Crystal & Method & Remark & Result \\
\hline
Mo3Si on diamond(111) & r2SCAN with HSE06 band edges & this method failed its lab check & electron barrier 4.18 eV; hole barrier 1.12 eV \\
gallium nitride/amorphous B$_{0.9}$Si$_{0.1}$O$_{1.55}$ interface & r2SCAN with hybrid band edges & a learned potential made the glass; this method failed a lab check: barrier for electrons & electron barrier 4.462 eV \\